Simulation summary

With r2SCAN, we obtain for Nb₂CoRh (C2/m) (remark: doubtful: the cell and its end members may not have kept one structure) an alloy formation enthalpy from the Pmma parent compounds NbRh and NbCo of 33.42 meV per atom.